Calculated properties

## wurtzite GaN, Pb dopant on a Ga site (Pb_Ga), S = 1/2 center, net charge 0, symmetry ~C3v
r2SCAN on HSE06 geometries results
total spin population on the Ga atoms: 0.03 electrons
total spin population on the N atoms: 0.79 electrons
total spin population on the Pb atoms: 0.18 electrons

## second intermediate of Si–N bond scission in Si(NHSiH₃)(NH₂)₂–NHSiH₃ (silicon nitride cluster model) by H₃PO₄ plus H₃O⁺ in aqueous solution, 3 further explicit waters, etchant at 1 mol/L, its parts already together, associative path; at this point: adduct
B3LYP-D4/C-PCM results
Si–N(leaving group) distance: 1.842 Å
d(Si–O) of the new bond: 1.655 Å
angle θ between the newly formed bond and the bond to the leaving group (LG): 113 °

## tetragonal (P42/nmc) HfO2 with Ce on 12.5% of the cation sites, clamped to the polar phase's (111) plane at 0% biaxial strain, in its own lowest orientation, one quasi-random Hf28Ce4O64 cell
r2SCAN meta-GGA results
remark: the same calculation in r2SCAN+rVV10 missed its lab check; the tetragonal cell is distorted, and is tetragonal only on average
energy above the polar Pca2_1 film: 44.8 meV per formula unit

## interstitial H in a non-crystalline In-Si-Zn mixed oxide (In:Si:Zn = 3:1:2 by moles of metal), independent structural model 5 with 145 atoms
DD-PBE0 results
remark: a learned potential made the glass; not checked against measurements
level depth EC − ε(+1/-1) with each charge at its own most stable site (charge -1 limited to the hydride form): -0.34 eV
EC − ε(+1/-1) with each charge state at its lowest-energy site: 0.04 eV

## IrSi (Pnma), Pd on Ir's site, rich limits set by the pure elements or spontaneous vacancies, ignoring other compounds
PBEsol on r2SCAN geometries results
remark: not checked against measurements
defect formation energy of dissolved Pd, Ir-rich chemical potentials, bulk Pd reference: -0.17 eV
defect formation energy of dissolved Pd, Si-rich chemical potentials, bulk Pd reference: -1.62 eV

## amorphous Ga-Zn oxide (Ga:Zn = 1:1), O atom (of a hydroxyl; neighbours Ga at 1.95 Å (which has 3 O), Zn at 2.05 Å (4 O); H at 0.970 Å; 0.97 Å from the defect) at interstitial H (charge -1; as a hydroxyl; nearest metals Ga at 2.5 Å, Zn at 2.6 Å, Zn at 2.7 Å, Ga at 2.7 Å and Ga at 3.6 Å)
r2SCAN meta-GGA results
remark: such values missed their lab check; a learned potential made the glass; metals trap two of the electrons; includes a lasting rearrangement of the glass
¹⁷O quadrupole coupling constant (C_Q): -7.11 MHz
electric-field-gradient (EFG) asymmetry η: 0.73

## interstitial O near the Al₂O₃/As-terminated In₀.₅Ga₀.₅As(001) interface, 3.1 Å into the In0.5Ga0.5As from interface 1, the upper As-terminated (001) face of In0.5Ga0.5As against Al2O3, bonded to 1 As + 1 Ga at charge 0, bonded to 1 Al + 1 Ga at charge -2
HISS results
remark: one site in one model; shallow levels aren't counted; its depth differs with its charge
stable charge state q at EF = EV (In₀.₅Ga₀.₅As): 0.00 e
stable charge q at the In₀.₅Ga₀.₅As conduction-band edge Fermi level position: -2 e

## MnCl₂ (bulk) (R-3m), etch reaction MnCl2(s) + 2 NH3(g) → Mn(NH2)2(g) + 2 HCl(g)
ωB97M-V//r2SCAN+rVV10 results
remark: only r2SCAN+rVV10 has a lab check's verdict
net reaction energy per atom removed: 5.24 eV